First-principles data

Task: estimate the DFT-PBE result for Cl2 Cs1 Na1 (space group R-3m, no. 166) (+3% biaxial strain in the (0001) plane).
Answer: lowest optical phonon frequency at Γ (imaginary shown as negative) 67.26 cm-1 and ε_∞ (isotropic average) 2.468

Q: What does DFT-PBE give for Hf1 O6 Pb1 Sr2 (space group C2/m, no. 12)?
A: The calculated E_gap is 1.97 eV.

Q: What does PBE+U give for Cr1 Hg1 O10 V3 (space group C2/m, no. 12)?
A: The largest local spin magnetic moment μ_spin is 1.540 μB.

Q: What does DFT (r2SCAN) give for Ca2 F18 Mn2 Ni5 (space group P-1, no. 2)?
A: The magnetic moment per atom is 0.15 μB per atom.

Task: estimate the PBE+D3(BJ) result for 4H-Ag (space group P63/mmc) (+1.5% shear strain between [0001] and [11-20]).
Answer: avg. Fermi velocity v_F 13.43 10⁵ m/s

Q: What does DFT (LDA) give for La2GaAlO6 (space group P4/mmm) (remark: without LO-TO splitting)?
A: The highest optical phonon frequency at Γ is 722 cm-1.

Q: What does DFT (r2SCAN) give for Ca2 O6 Si1 Ti1 (space group Fm-3m, no. 225) (+4.5% biaxial strain in the (001) plane, other dimensions held)?
A: The E(ε) − E(0) is 57.68 meV/atom and the average in-plane stress (tensile positive) is 17.95 GPa.

Task: estimate the vdW-DF2 result for In (space group Pmmn, no. 59) (at 1 GPa).
Answer: DOS near E_F (about ±0.4 eV) 0.601 states/eV per atom and H − H(Pm-3m) -48.77 meV/atom

Q: What does r2SCAN+D3(BJ)-ATM give for O4 Si1 Sn1 (space group Cmmm, no. 65)?
A: The calculated E_gap is 3.08 eV.

Q: What does SevenNet-l3i5 (machine-learned potential) give for O3 Sn2 Zn1 (space group C2/m, no. 12)?
A: The ΔE_f is -1.22 eV atom⁻¹.

Q: What does Stillinger-Weber (force field) give for Zn4S3Te (space group Cm) (at 2 GPa)?
A: The atomic volume is 21.7 Å^3/atom.

Task: estimate the DFT-PBE result for C2 Ge2 Hf1 Zr3 (space group Cmm2, no. 35).
Answer: ΔE_f -0.14 eV atom⁻¹

Task: estimate the PBE+U result for NiZnSnO4 (space group Imma).
Answer: atomic volume 11.8 Å^3/atom

Q: What does HSE06@PBE give for Cd1 Mg3 S2 Se2 (space group P3m1, no. 156) (at 8 GPa)?
A: The calculated lowest direct bandgap is 2.845 eV.

Q: What does DFT (r2SCAN) give for O6 Sr2 Ti1 Zr1 (space group P4/mmm, no. 123) (remark: doubtful)?
A: The direction-averaged hole mass m_h (harmonic mean) is 1.305 mₑ.

Task: estimate the hybrid DFT (HSE06) result for a 2D form of Br1 Cr1 S1 (-2.4% uniaxial strain in its plane, at right angles to a shortest lattice vector).
Answer: largest local spin magnetic moment μ_spin 2.849 μB

Q: What does PBE+D3(BJ) give for In2 S1 Se2 (space group P3m1, no. 156)?
A: The atomic volume is 24.5 Å^3/atom.

Q: What does DFT (LDA) give for As1 Ga1 In2 N2 (space group P3m1, no. 156)?
A: The mass density is 6.511 g/cm^3, the mean nearest-neighbour distance is 2.109 Å, the a is 3.626 Å, the unit-cell edge length c is 9.008 Å and the avg. NN distance at the N site (4 neighbors) is 2.150 Å.

Task: estimate the DFT-PBE result for Ge1 Mn1 Te2 (space group Pmmm, no. 47).
Answer: magnetic moment per atom 0.00 μB per atom

Task: estimate the DFT-PBEsol result for cubic CsPbBr3 (space group Pm-3m, no. 221) (remark: without LO-TO splitting).
Answer: highest optical phonon frequency at Γ 94 cm-1

Q: What does PBEsol0 give for Na5Cl4Br (space group R-3m) (-2.25% biaxial strain in the (0001) plane)?
A: The calculated E_gap is 6.08 eV.

Task: estimate the DFT-PBEsol result for Bi1 Ga1 O3 (space group C2/m, no. 12).
Answer: atomic volume 14.3 Å^3/atom

Q: What does PBE+D3 give for Au1 Li2 P1 (space group Cmcm, no. 63)?
A: The ΔE_f is -0.58 eV atom⁻¹.

Task: estimate the revPBE result for Cd1 O2 Zn1 (space group P3m1, no. 156) (-0.75% biaxial strain in the (0001) plane).
Answer: E(ε) − E(0) 0.580 meV/atom and average in-plane stress (tensile positive) -0.775 GPa

Q: What does DFT-PBEsol give for Al1 Fe4 Zr1 (space group Pmma, no. 51) (no spin)?
A: The atomic volume is 12.4 Å^3/atom.

Q: What does PBE+U give for Eu1 K2 Sb2 Zn1 (space group Pmc21, no. 26)?
A: The largest local spin magnetic moment μ_spin is 6.740 μB.

Q: What does PET-OMAD-S (machine-learned potential) give for Ti2 W5 (space group Fmmm, no. 69) (+2% uniaxial strain along [100], other dimensions held)?
A: The E(ε) − E(0) is 6.324 meV/atom and the uniaxial stress (+ tensile, − compressive) is 6.362 GPa.

Q: What does GW (G0W0 from PBEsol) give for zinc-blende HfC (remark: doubtful: the step to a band edge, which was taken from another method's bands, may not hold here)?
A: The calculated lowest direct bandgap is 0.654 eV.

Q: What does DFT (LDA) give for B4 Hf1 Nb1 (space group P6/mmm, no. 191)?
A: The DOS near E_F (about ±0.2 eV) is 0.221 states/eV per atom.

Task: estimate the DFT (r2SCAN) result for N6 Nb1 Ta4 V1 (space group P-6, no. 174) (at 2.5 GPa).
Answer: atomic volume 11.0 Å^3/atom

Q: What does DFT (LDA) give for a 2D form of Se1 Te1 V1 (+3% uniaxial strain in its plane, at right angles to a shortest lattice vector, other dimensions held)?
A: The magnetic moment per atom is 0.19 μB per atom.

Q: What does HSE06@PBE give for a 2D form of S2 W1?
A: The ionization energy is 5.89 eV.